Computed values

Q: What does r2SCAN+rVV10 give for C2/m Ta2Te3(20-1) on Pnma SrCO3(101)?
A: The d_min (film–substrate) is 3.08 Å and the interfacial dipole is 0.15 eV.

Task: estimate the r2SCAN+rVV10 result for FeS2(100) [Pa-3] covered by PrPt2(100) [Fd-3m].
Answer: d_min (film–substrate) 2.31 Å and interfacial dipole -1.83 eV

Task: estimate the r2SCAN+rVV10 result for GaPO4(0001) [P3121] covered by TiSe2(0001) [P-3m1].
Answer: d_min (film–substrate) 2.51 Å and interfacial dipole -1.22 eV

Q: What does r2SCAN+rVV10 give for FeAs2(010) [Pnnm] covered by Ni3C(11-23) [R-3c]?
A: The d_min (film–substrate) is 2.18 Å and the interfacial dipole is 0.19 eV.

Q: What does r2SCAN+rVV10 give for AlP(110) [F-43m] covered by TbHg(110) [Pm-3m]?
A: The d_min (film–substrate) is 2.88 Å and the interfacial dipole is -0.94 eV.

Q: What does r2SCAN+rVV10 give for TaBO4(110) [I41/amd] covered by LuS(100) [Fm-3m]?
A: The d_min (film–substrate) is 2.09 Å and the interfacial dipole is -2.33 eV.

Task: estimate the r2SCAN+rVV10 result for C2/c BiO2(111) on Fd-3m Si(111).
Answer: d_min (film–substrate) 1.64 Å

Q: What does r2SCAN+rVV10 give for ZnAl2Se4(100) [I-4] covered by HoTl(110) [Pm-3m]?
A: The d_min (film–substrate) is 2.71 Å and the interfacial dipole is -1.49 eV.

Task: estimate the r2SCAN+rVV10 result for Nb2O5(100) [C2/c] covered by Hf(0001) [P63/mmc].
Answer: d_min (film–substrate) 2.00 Å and interfacial dipole -0.64 eV

Q: What does r2SCAN+rVV10 give for In4Sn3O12(01-1) [P-1] covered by Dy(0001) [P63/mmc]?
A: The d_min (film–substrate) is 2.13 Å and the interfacial dipole is -1.56 eV.

Task: estimate the r2SCAN+rVV10 result for GeTe(11-20) [R3m] covered by Fe2B(101) [I4/mcm].
Answer: d_min (film–substrate) 2.18 Å and interfacial dipole -0.49 eV

Q: What does r2SCAN+rVV10 give for PtS(101) [P42/mmc] covered by Mo(100) [Im-3m]?
A: The d_min (film–substrate) is 2.40 Å and the interfacial dipole is -1.44 eV.